Ti2CN (I41/amd, tetragonal), interstitial F atom (F_i), most stable site, F takes a site of N and pushes that atom out, F next to 6 Ti and 2 C and 1 N, one N atom moved from its own site to a site of C, host C displaced off the lattice sites, F taken from F2 gas | r2SCAN (remark: not checked against measurements; the lowest interstitial has a host atom off its site, which may take a high barrier to reach; in the undisturbed crystal it would dissolve less, bind to vacancies much more strongly and perhaps move faster) | solution energy without ZPE correction 1.08 eV | heat of solution with zero-point correction 1.10 eV
NbSi2 (P6222), interstitial Cd | PBEsol on r2SCAN geometries (remark: not checked against measurements; it pushes an atom of Si off its site) | solution energy of Cd relative to bulk Cd 5.34 eV
WN (Pm-3m, cubic), interstitial vanadium atom | optB86b-vdW on r2SCAN geometries (remark: not checked against measurements) | solution energy of V relative to bulk V -1.66 eV
TiAlN2 (I41/amd, tetragonal), Br bound to the Ti vacancy, Br coordinated by 6 N, 3 Ti and 1 Al, one Al atom moved onto a site of Ti, vacancy formation energy included, Br referenced to Br2 gas, removed Ti referenced to elemental Ti | r2SCAN+rVV10 on rescaled r2SCAN geometries (remark: not checked against measurements) | solution energy without ZPE correction 9.91 eV | dissolution energy with r2SCAN zero-point correction 9.94 eV
excess Ge atom in non-crystalline TiB2, geometry-optimized from the largest cavities, site average | PBEsol on r2SCAN geometries (remark: not checked against measurements; a learned potential made the glass; the glass settled further at some sites; an estimate, as the glass settled further at some sites) | solution energy relative to bulk Ge 0.78 eV
W (Pm-3n, cubic), substitutional Hf (Hf_W), most stable of the symmetry-inequivalent sites | RPBE on r2SCAN geometries (remark: not checked against measurements) | solution energy of Hf relative to bulk Hf 0.16 eV
non-crystalline Hf2Si2O5N2, one H2O molecule, deepest energy well in a single cell, centered 2.22 Å from the closest atom of the undisturbed matrix, with a closest contact of 1.61 Å between H and O | PBE0-D3(BJ) on r2SCAN+rVV10 geometries (remark: not checked against measurements; a learned potential made the glass; bonds of the glass change; for the intact gas, which may also react with the glass) | E_sol (vs. free gas, < 0 if bound) -1.67 eV
excess Ni atom in non-crystalline Y2O3, q = +2, E_F = E_g/2 above the VBM, average of the lowest-energy sites of all cells | DD-PBE0 on r2SCAN geometries (remark: not checked against measurements; a learned potential made the glass; the glass settled further in some cells) | solution energy relative to an isolated Ni atom -3.23 eV
Mo2C (Pbcn, orthorhombic), Zn incorporated on the C sublattice (Zn_C), chemical potentials bounded by the elemental phases or spontaneous vacancy formation, competing compounds not considered | PBEsol on r2SCAN geometries (remark: not checked against measurements) | heat of solution of bulk zinc at the Mo-rich limit 4.37 eV | heat of solution of bulk zinc at the C-rich limit 4.98 eV
extra Ag atom in organosilicate glass (SiCOH), CH2 bridge fraction 25%, q = +1, E_F = E_g/2 above the VBM, average of the lowest-energy sites of all cells | r2SCAN+rVV10 on r2SCAN geometries (remark: not checked against measurements; the glass is a bond-switching model) | solution energy relative to bulk Ag 2.12 eV | solution energy relative to an isolated Ag atom -1.05 eV
amorphous SiO2 network averaging 1/6 OH group per Si atom (model stoichiometry Si36O75H6), one Cl2 molecule, deepest energy well in a single cell, centered 3.11 Å from the closest atom of the undisturbed matrix, with a closest contact of 2.66 Å between Cl and O | r2SCAN on r2SCAN+rVV10 geometries (remark: not checked against measurements; the glass is a bond-switching model) | E_sol (vs. free gas, < 0 if bound) -0.15 eV
Ti2AlN (P63/mmc), C trapped at a vacancy of N, C next to 6 Ti, including the vacancy's formation, C taken from diamond, removed N referred to the pure element | r2SCAN (remark: not checked against measurements) | solution energy without ZPE correction 1.73 eV
TiTaN2 (I41/amd, tetragonal), interstitial Mg atom (Mg_i), chemically ordered alloy | RPBE on r2SCAN geometries (remark: not checked against measurements; a lower, disordered structure isn't counted; it pushes an atom of Ti off its site) | solution energy of Mg relative to bulk Mg 7.48 eV
V2N (P-31m, trigonal), In incorporated on the N sublattice (In_N), most stable of the symmetry-inequivalent sites | optB86b-vdW on r2SCAN geometries (remark: not checked against measurements) | defect formation energy of dissolved In, chemical potentials set by bulk In and N2 9.47 eV
MoN (Pnma, orthorhombic), In incorporated on the N sublattice (In_N), chemical potentials bounded by the elemental phases or spontaneous vacancy formation, competing compounds not considered | r2SCAN (remark: not checked against measurements; the perfect host can distort, which makes this less sure) | heat of solution of bulk indium at the Mo-rich limit 8.57 eV | heat of solution of bulk indium at the N-rich limit 9.59 eV
excess La atom in non-crystalline W39Si23N38, geometry-optimized from the largest cavities, site average | r2SCAN (remark: not checked against measurements; a learned potential made the glass; the glass settled further at some sites; an estimate, as the glass settled further at some sites) | solution energy relative to bulk La -2.30 eV
Ni2Al3 (P-3m1, trigonal), Cu incorporated on the Ni sublattice (Cu_Ni), chemical potentials bounded by the elemental phases or spontaneous vacancy formation, competing compounds not considered | PBEsol on r2SCAN geometries (remark: not checked against measurements) | heat of solution of bulk copper at the Ni-rich limit 0.82 eV | heat of solution of bulk copper at the Al-rich limit -0.73 eV
MoP (P-6m2, hexagonal), interstitial W atom (W_i) | PBEsol on r2SCAN geometries (remark: not checked against measurements; it pushes an atom of Mo off its site) | solution energy of W relative to bulk W 8.13 eV
Ru2Al3 (I4/mmm), Li on Al's site, the lowest of the inequivalent sites, rich limits set by the pure elements or spontaneous vacancies, ignoring other compounds | optB86b-vdW on r2SCAN geometries (remark: not checked against measurements) | heat of solution of bulk lithium at the Ru-rich limit 0.30 eV | heat of solution of bulk lithium at the Al-rich limit 1.41 eV
excess Rh atom in non-crystalline Na2Si2O5, q = +2, E_F = E_g/2 above the VBM, average of the lowest-energy sites of all cells | r2SCAN+rVV10 on r2SCAN geometries (remark: not checked against measurements; a learned potential made the glass) | solution energy relative to bulk Rh 2.62 eV | solution energy relative to an isolated Rh atom -3.17 eV
Ir (Fm-3m, cubic), substitutional Sc (Sc_Ir) | r2SCAN (remark: not checked against measurements) | solution energy of Sc relative to bulk Sc -2.45 eV
Ti2N (P42/mnm, tetragonal), B bound to the Ti vacancy, vacancy creation plus B insertion beside 1 N, B2H6 dissociating to supply B and give off H2, removed Ti at the pure element's chemical potential | r2SCAN+rVV10 on rescaled r2SCAN geometries (remark: not checked against measurements) | solution energy without ZPE correction 4.29 eV | dissolution energy with r2SCAN zero-point correction 3.95 eV
an extra Ir atom in hydrogenated amorphous silicon, with 10% H, charge +1, Fermi level at mid-gap, mean over cells' lowest sites | r2SCAN+rVV10 on r2SCAN geometries (remark: not checked against measurements; a learned potential made the glass; the glass settled further in some cells) | solution energy relative to bulk Ir -0.82 eV | solution energy relative to an isolated Ir atom -8.39 eV
non-crystalline Al3O3N, one N2 molecule, deepest energy well in a single cell, centered 2.11 Å from the closest atom of the undisturbed matrix, with a closest contact of 2.33 Å between N and Al | r2SCAN on r2SCAN+rVV10 geometries (remark: not checked against measurements; a learned potential made the glass; for the intact gas, which may also react with the glass) | E_sol (vs. free gas, < 0 if bound) 2.61 eV